DFT results

amorphous Si3N4 with 4.3 NH2 and 4.3 NH per nm², reaction N-H* + HfCl4 → N-HfCl3* + HCl at a full inhibitor layer of dichlorodimethylsilane (bound by SiMe2Cl2 + H* → SiC2H6Cl* + HCl; 2.6 per nm²), less one molecule per cell,, 1.16 nm² cell by HSE06-D3(BJ)//r²SCAN+rVV10 (remark: not checked against measurements; from a constrained structure, not a true saddle; its edge-sharing tetrahedra may be unusually reactive; one patch of a glass that a learned potential made; the products lie above the transition state; the slab has a lower form) => transition-state level, with the zero of energy at the separated reactants -0.76 eV, transition-state destabilization by the inhibitor (positive if raised), inhibited minus uninhibited surface at their respective best sites 0.74 eV
α-Al2O3 (R-3c), vacancy–Mg defect pair (V_{O}–Mg_{Al}), charge-state-specific ground-state geometry by hybrid DFT (HSE06) (remark: the supercell may bias an open shell's anisotropy; not checked against measurements) => change in defect formation energy at -1.5% volumetric strain under hydrostatic deformation, charge state 0 81 meV, change in defect formation energy at +1.5% volumetric strain under hydrostatic deformation, charge state 0 -88 meV, change in defect formation energy at -2% biaxial strain in the (001) plane for charge state 0 159 meV, change in defect formation energy at +2% biaxial strain in the (001) plane for charge state 0 -225 meV, strain-induced shift in formation energy for the lowest-energy defect orientation, uniaxial stress along [100], -1% strain, q = 0 8 meV, strain-induced shift in formation energy for the lowest-energy defect orientation, uniaxial stress along [100], +1% strain, q = 0 -59 meV
reaction Sc(CH3NC(CH3)NCH2)* → Sc* + CH3NC(CH3)NCH2* on Al/Sc-terminated Al3Sc(111) precovered with 12.1 N per nm², slab area 1.16 × 10⁻¹⁴ cm² per cell by harmonic transition-state theory on r²SCAN+rVV10//rev-vdW-DF2 (remark: the same calculation in rev-vdW-DF2 missed its lab check on clean surfaces' barriers; the surface itself rearranges; the layer rearranges into a lower form than its reference; the layer has a lower arrangement that the search missed; counts from the reactant's rearranged layer; the top may be too high, as its layer is in a higher form than the reactant's; may include a further rebuilding of the surface; only an estimate, as no saddle converged) => log10 of the rate constant of the forward reaction in s⁻¹ at 200 °C -5.9, log10 of the rate constant of the forward reaction in s⁻¹ at 300 °C -2.5, log10 of the rate constant of the forward reaction in s⁻¹ at 400 °C -0.2
peroxide defect formed by hole self-trapping (charge state +2) in a-In2O3, localized within a few Å of an O site at the valence band maximum, originally coordinated by three In at 2.06, 2.15 and 2.17 Å by hybrid DFT (HSE06) (remark: a learned potential made the glass; not checked against measurements, and a related check on crystals missed; one site in one model) => E_CBM - E(0/2+) 0.91 eV, E(0/2+) - E_VBM 1.02 eV
NH3 adsorbed on Si/Ti-terminated C54-TiSi2(131) (axes a < b < c) by r²SCAN+rVV10//rev-vdW-DF2 (remark: the same calculation in rev-vdW-DF2 missed its lab check) => adsorbate binding energy (negative = attractive) -1.57 eV
amorphous SiO2 with 4.1 OH per nm², reaction O-H* + Mo(NtBu)2(NMe2)2 → O-Mo(NtBu)2(NMe2)* + HNMe2 (Mo(NtBu)2(NMe2)2 = bis(tert-butylimido)bis(dimethylamido)molybdenum) at a full inhibitor layer of acetic acid (bound by AcOH + OH* → C2H3O2* + H2O; 3.4 per nm²), 1.45 nm² cell by HSE06-D3(BJ)//r²SCAN+rVV10 (remark: not checked against measurements; an unconfirmed saddle; one patch of a glass that a learned potential made; the slab has a lower form) => transition-state level, with the zero of energy at the separated reactants -0.14 eV, activation barrier from the adsorbed state 0.79 eV
gaseous MoO2(NEtMe), name: (ethylmethylamido)dioxomolybdenum by binary-encounter-Bethe (BEB) theory on Hartree-Fock orbitals with an ωB97M-V threshold (remark: not checked against measurements; Hartree-Fock's electronic state may differ from DFT's) => σ_max (total electron-impact ionization) 16.0 Å², E(σ_max) for electron-impact ionization 85 eV
HfZrO4 (Pc), oxygen–hafnium divacancy (V_{O}–V_{Hf}), polar orthorhombic phase, Hf and Zr in alternate (001) planes, charge -1, spin 1/2, on the O site with 2 Hf and 1 Zr at a mean 2.11 Å, about C1 symmetry, nucleus: O with 2 Hf at 2.06 to 2.13 Å, 1 O at 2.22 Å and 1 Zr at 2.23 Å, 2.22 Å from the atom with the most spin by hybrid DFT (HSE06) (remark: this charge is never the stable one) => Fermi contact hyperfine coupling a_iso of ¹⁷O -56.7 MHz, ¹⁷O anisotropic HFCC A_aniso (A∥ = A_iso + 2A_aniso) -48.1 MHz, ¹⁷O NQCC -4.06 MHz, EFG asymmetry parameter η 0.21, ∫(ρ↑ − ρ↓) dV over the atom's Voronoi cell 0.290 electrons, net s-electron spin within the atom's projector augmented-wave sphere 0.009 electrons
isolated H⁰–Ti⁰ atom pair, for the lowest-energy unrestricted determinant found by scalar-relativistic r²SCAN => number of excess majority-spin electrons at a distance of 0.25 Å 3, number of excess majority-spin electrons at a distance of 0.3 Å 3, number of excess majority-spin electrons at a distance of 0.35 Å 3, number of excess majority-spin electrons at a distance of 0.4 Å 3, number of excess majority-spin electrons at a distance of 0.45 Å 3, number of excess majority-spin electrons at a distance of 0.5 Å 3
gas-phase reaction TiCl3(NHiPr) → TiCl3(NH2) + propene by CCSD(T)//PBE0-D3(BJ) (remark: not checked against measurements) => molar enthalpy of reaction, Δ_rH_m, at 298 K 90.5 kJ mol⁻¹
Li and In co-doped wurtzite ZnO (4.17% and 4.17% of cation sites, respectively), fully relaxed Zn44Li2In2O48 supercell, one special quasi-random structure by DFT (LDA) (remark: not checked against measurements) => cell length a 3.198 angstrom, unit-cell edge c 5.154 angstrom
Si(100)-(2×1) with the dangling bond of each dimer atom saturated by H, band of the Si-H stretch of SiH bonded to three Si (one mode per cell) at the reacting site after the step Si-H* + HfCp(NMe2)3 → Si-Hf(C5H5)(NMe2)2* + HNMe2, computational cell 1.2 nm² in area by r²SCAN+rVV10 (remark: the product may have lower forms) => harmonic frequency 2136 cm-1, fundamental frequency in the Morse oscillator model 2055 cm-1, harmonic wavenumber after deuteration (H → D) 1536 cm-1
oxygen vacancy near the a-HfO2/a-In3GaZn2O8 interface, 1.2 Å into the amorphous HfO2 from interface 2, total charge +2, reaction: H in the O vacancy + H on a nearby anion → the vacancy + H2 by r²SCAN + harmonic transition-state theory (remark: one path at one site in one model; an end point may not be fully relaxed; may include a change elsewhere in the stack; the reactants have a lower arrangement; only H's modes are counted; no tunnelling; not checked against measurements) => hydrogen-to-deuterium isotope effect on the forward reaction rate at 125 °C 2.6, hydrogen-to-deuterium isotope effect on the forward reaction rate at 400 °C 1.9
isolated Be⁰–P⁰ atom pair, screened-to-unscreened ratio of the internuclear potential, for the lowest state found by scalar-relativistic r²SCAN (remark: not checked against measurements) => screening function χ at an internuclear separation of 0.7 Å 0.0574, screening function χ at an internuclear separation of 0.8 Å 0.0434, screening function χ at an internuclear separation of 0.9 Å 0.0335, screening function χ at an internuclear separation of 1 Å 0.0256, screening function χ at an internuclear separation of 1.1 Å 0.0189, screening function χ at an internuclear separation of 1.2 Å 0.0131
NiAl (Pm-3m), Mo impurity, rich conditions defined by equilibrium with the elemental solids or by vacancy formation energies falling to zero, other intermetallic or compound phases disregarded by DFT (r2SCAN) (remark: this method missed its lab check; this route is in doubt) => Q (V_Ni mechanism, equilibrium, Ni-rich, from the most stable site) 4.60 eV, Q (V_Ni mechanism, equilibrium, Al-rich, from the most stable site) 2.71 eV
In-Ga-Zn oxide (amorphous, 4:2:3 metal atomic ratio), In atom (bonded to 5 O; 3.93 Å from the defect) at an O vacancy holding one H (charge -1; as H on metal; the missing O was bonded to 1 In, 1 Ga and 2 Zn; nearest metals Ga at 1.7 Å, Zn at 2.1 Å, In at 2.5 Å, Zn at 2.9 Å and Zn at 3.5 Å) by DFT (r2SCAN) (remark: not checked against measurements; a learned potential made the glass; it may ionize in a larger cell; metals trap two of the electrons, and in HSE06 such forms are almost never as stable as charge +1; without the cell's charged background, about 0.2 eV higher per unit of positive charge; with the core hole its sign may differ) => initial-state chemical shift of the In 1s binding energy from its mean in the defect-free film 0.36 eV, initial-state ΔBE(In 1s) vs. the same atom without the defect 0.19 eV
oxygen interstitial (O_i) in amorphous In-Ga oxide with In:Ga = 2:1, peroxide-type site, coordination in charge state 0: O_a (Ga 1.88 Å, In 2.39 Å), O_b (Ga 1.90 Å, In 2.23 Å) by HISS (remark: a learned potential made the glass; not checked against measurements, and a related check on crystals missed; a single hole may be bound too weakly; one site in one model; a lower form of another sort isn't counted) => E_CBM - E(-/0) 0.49 eV, E_CBM - E(2-/-) 1.99 eV, acceptor ionization energy (-/0) 2.64 eV, E(2-/-) - E_VBM 1.15 eV
gaseous HfF4(AsH3), name: (arsine)tetrafluorohafnium by ωB97X-D3(BJ) => Hirshfeld partial charge on hafnium 0.87 e, partial charge per F atom (Hirshfeld) -0.28 e, Hirshfeld charge on the arsine ligand 0.25 e
4-formula-unit SrTiO3 perovskite supercell with 1 Hf substituted for Ti, (001) layer biaxially strained by +3%, P2 space group, pseudocubic a axis no longer than b by PBEsol on r²SCAN+rVV10 geometries (remark: not checked against measurements; for one orientation of the dopants) => avg. Sr Born effective charge (BEC, aa component) 2.59 e, bb component of the Born effective charge tensor averaged over Sr sites 2.59 e, mean cc component of the Born effective charge tensor of Sr 2.47 e, avg. Hf Born effective charge (BEC, aa component) 6.24 e, bb component of the Born effective charge tensor averaged over Hf sites 6.24 e, mean cc component of the Born effective charge tensor of Hf 6.36 e
crystalline NiF2 (P42/mnm), etch reaction NiF2(s) + CH4(g) → NiF(CH3)(g) + HF(g) by HSE06-D3(BJ)//r²SCAN+rVV10 (remark: only r2SCAN+rVV10 has a lab check's verdict) => overall reaction energy per atom removed 4.45 eV
Pd3Bi2S2 (I213), crystal structure from r2SCAN by PBEsol + Boltzmann transport with a constant mean free path (remark: the same calculation in r2SCAN missed its lab check) => apparent carrier density 1/(e·abs(⟨R_H⟩)) at 295 K 1.20 ×10²² cm⁻³, μ_Hall/ℓ (T = 295 K, MFP ℓ in nm) 1.76 cm2/V·s
monoclinic ZrO2 (P21/c), Ce-on-Zr substitution (Ce_{Zr}) by r²SCAN with HSE06 band edges (remark: a further charge may be stable; not checked against measurements) => lowest stable defect charge state -1 e
surface reaction CH3C(N)(O)N_ads → CH3C(N)N_ads + O_ads on single-crystal Cu(111) by harmonic transition-state theory on optB88-vdW//rev-vdW-DF2 (remark: the same calculation in rev-vdW-DF2 missed its lab check on barriers) => log10 of the rate constant of the forward reaction in s⁻¹ at 200 °C 11.7, log10 of the rate constant of the forward reaction in s⁻¹ at 300 °C 11.9, log10 of the rate constant of the forward reaction in s⁻¹ at 400 °C 12.1, lg(k_rev/s⁻¹) at 300 °C, site-normalised, unit coverages 0.4
polar Pca2₁ phase of HfO2 with 6.25 cat.% Si, biaxially strained (+1%) (111) film, single Hf30Si2O64 SQS, coherent polarization reversal, O-crossing path through Pbcm (cation planes traversed) by DFT (r2SCAN) (remark: the same calculation in r2SCAN+rVV10 missed its lab check; real films switch at far lower fields) => E_c (intrinsic, max. path slope, forward) 19.8 MV/cm, homogeneous-switching coercive field from the path's steepest slope, backward 21.7 MV/cm
w-AlN with 33.3% Sc on the cation sublattice, ordered as complete columns parallel to c, supercell of Al32Sc16N48, σ_ij = 0 for all components by r²SCAN+rVV10 => cell length a 3.259 angstrom, unit-cell edge c 5.005 angstrom
Cu native-oxide surrogate, Cu2O(100) with 5.6 bridging OH per square nanometer, tetraisopropoxohafnium adsorbed, 1.43 nm² of surface per supercell by rev-vdW-DF2//r²SCAN+rVV10 (remark: not checked against measurements; crowded by its periodic images; includes a rearrangement of the surface) => energy of molecular adsorption, with negative values meaning bound -1.35 eV
gaseous Pt(CO)3(NH3)⁺, doublet, cation of: amminetricarbonylplatinum by ωB97X-D3(BJ) => Hirshfeld spin population of the ammine ligand 0.08
zero-bias junction of w-AlN(0001) with Ti-terminated TiN(111) on both sides, single-domain slab with 10 cation planes, rock-salt-structured TiN strained to match it, abrupt contacts, planes indexed in the direction of the polarization by r²SCAN+rVV10 (remark: not checked against measurements) => g(E_F) for cation layer 7 2.5e-05 per eV per cation, g(E_F) for cation layer 8 0.00015 per eV per cation, g(E_F) for cation layer 9 0.0014 per eV per cation, g(E_F) for cation layer 10 0.0037 per eV per cation
In-Ga-Zn oxide (amorphous, 1:4:1 metal atomic ratio), 13 O atoms (those within 4 Å of the defect) at interstitial H (charge -1; as H on metal; nearest metals Zn at 1.6 Å, Ga at 1.8 Å, Ga at 2.7 Å, Ga at 3.4 Å and Ga at 3.4 Å) by DFT (r2SCAN) (remark: not checked against measurements; a learned potential made the glass; usually not the lowest form at this charge; without the cell's charged background, about 0.2 eV higher per unit of positive charge) => initial-state ⟨E_B(defect) − E_B(no defect)⟩ for the O 1s level of the same atoms -0.20 eV
non-crystalline InGaZnO4 formed by cooling at 3 kelvin per picosecond, Ga atom (bonded to 4 O; 3.96 Å from the defect) at an O vacancy (charge 0; the missing O was bonded to 3 In and 1 Zn; nearest metals Zn at 1.7 Å, In at 1.8 Å, In at 2.6 Å, In at 3.1 Å and In at 3.3 Å) by HSE06 on r²SCAN geometries (remark: such values missed their lab check; a learned potential made the glass) => C_Q(⁷¹Ga) -14.8 MHz
Mo(110), with half a layer of O in threefold hollows (2×1), O atom (in C8H10O2Ru; bonded to C, and to 2 Mo of the surface) of reacted tricarbonyl(2,3-dimethylbutadiene)ruthenium (split into C8H10O2Ru (on Mo and O) and CO (on Mo)), coverage 0.89 per nm² by r²SCAN ΔSCF on r²SCAN+rVV10 geometries (remark: not checked against measurements; other products may be lower) => O 1s binding energy plus the adsorbate-free surface's work function, minus the 1s binding energy of O bonded to C in gas-phase Ru(dmbd)(CO)3 -2.41 eV, initial-state part of the O 1s shift (relative to O bonded to C in gaseous Ru(dmbd)(CO)3, after adding the adsorbate-free surface's work function) 0.63 eV, final-state (screening) part of the O 1s shift (relative to O bonded to C in gaseous Ru(dmbd)(CO)3, after adding the adsorbate-free surface's work function) -3.04 eV
Ru(0001) at a terrace loading of 1.0 Cl/nm², etch step *RuCl3 + *Cl → RuCl4(g) (the Ru is an adatom, and takes Cl from the terrace), periodic surface cell, 1.01 nm² in area by rev-vdW-DF2//r²SCAN+rVV10 (remark: not checked against measurements; a structure isn't fully relaxed; the open-shell product is less sure) => energy to desorb the gaseous product from its lowest-energy adsorbed form found 6.35 eV